First-principles data

## Sn2NbAsP6O24 in R3
r2SCANh results
formation energy per atom: -2.2 eV/atom

## InAsSe in C2/m
optB86b-vdW results
formation energy per atom: -0.3 eV/atom

## La8V7SbO32 in P1, NSP calculation
HSE results
formation energy per atom: -3.0 eV/atom

## Mn2Co3Al in Cmmm
r²SCAN results
formation energy per atom: -0.3 eV/atom